DFT results

| formula | symmetry | system | functional | defect's formation energy in mid-gap, under the growth that favours it [eV] |
|---|---|---|---|---|
| AgZnGaTe3 | Cm | interstitial H | the study of a defect (r2SCAN+rVV10, against HSE06's band edges) | 1.79 |
| Sr₃Ge₇Si₅O₂₇ | P1 | Cr_Ge | the study of a defect (r2SCAN, against HSE06's band edges) | 0.44 |
| CdIn2SiP4 | I-4 | Sn on In's site | the study of a defect (r2SCAN, against HSE06's band edges, with one trapped carrier's self-interaction removed) | 0.20 |
| AgAlSnSe4 | I-4 | Be on Al's site | the study of a defect (r2SCAN, against HSE06's band edges) | 0.40 |